(OH + H)/AlN(10-10) (one Al-OH bond per top Al, one N-H bond per top N), Si atom (in SiH3; bonded to 3 H, and to O of the surface) of the adsorbed product of the step O-H* + SiH3(NiPr2) → O-SiH3* + HNiPr2, adsorbed at an areal density of 1.08/nm² by PBEsol ΔSCF on r2SCAN+rVV10 geometries (remark: not checked against measurements; the surface is metastable, as it has a lower form; the product may have lower forms) => Si 2p3/2 core-level shift with respect to gaseous SiH3(NiPr2) (its Si bound to 3 H and N) -0.37 eV